Cu2O3Pd2 (No. 141) (temperature: 900, bands: hse06, carriers: electrons, doping: 19) was studied in perturbation theory (r²SCAN+U), where its electronic permittivity, as AMSET was given it equals 9.1.

PbSb4Te4 (No. 164) was studied in r²SCAN, where its bulk modulus equals 28 GPa.

BiMn2O5 (No. 55) was studied in r²SCAN+U, where its calculated least direct gap equals 1.68 eV and its calculated band gap with spin-orbit coupling equals 1.50 eV. As measured, it has a band gap of 1.2 eV (approximate value).

GaGeNbO6 (P42nm) was studied in HSE06, where its formation energy equals -2.13 eV per atom.

The (210) surface of La4O3N (Pm-3m) was studied in r²SCAN, where its surface energy equals 1.17 J/m².

the (10-1) S5Se3Si2Sn4 surface (No. 1) was studied in r²SCAN+rVV10, where its surface energy equals 0.20 J/m².

BiNaSbZn (No. 139) was studied in r²SCAN, where its bulk modulus equals 27 GPa.

Within r²SCAN0, Na2Hf3O6(O2) (P21/m) is found to have a volume of 15.8 Å³ per atom.

Within Boltzmann equation in r²SCAN, LaMg2N4V (No. 152) (temperature: 300) is found to have a mean lattice thermal conductivity at 300 K by the Boltzmann equation in r2SCAN of 3.20 W/(m K), a lattice thermal conductivity in its worst direction at 300 K by the Boltzmann equation in r2SCAN of 3.20 W/(m K), a ratio of the best direction's lattice thermal conductivity to the worst's at 300 K by the Boltzmann equation in r2SCAN of 1.00, a mean width of the phonons, as a share of their frequency, in r2SCAN at 300 K of 2.1 % and a share of the lattice thermal conductivity that is tunnelling between modes at 300 K by the Boltzmann equation in r2SCAN of 15.75 %.

Cs2BiSb (P21) was studied in r²SCAN+rVV10, where its formation energy equals -0.58 eV per atom.

Within r²SCAN+rVV10, CsP3Rb4Sn (No. 12) is found to have a magnetic moment of 0.00 μB per atom.

Within HSE06, ILaMgO6 (No. 163) is found to have a formation energy of -1.88 eV per atom.

Within r²SCAN+DMFT at 600 K with a fixed double counting, paramagnetic, with an assumed rate for phonons, Ag2Mn (No. 139) is found to have a resistivity at 600 K by DMFT of 106 μΩ cm and a Seebeck coefficient at 600 K by DMFT of 50 μV/K.

Al2F3H3 (No. 1) was studied in r²SCAN, where its bulk modulus equals 39 GPa.

Li2O3Pb2 (No. 199) was studied in HSE06, where its static dielectric constant equals 14.9.

Within r²SCAN, AsKTi (No. 129) is found to have a magnetisation of 0.00 T and a size of the spin polarisation at Fermi level of 0.00 %.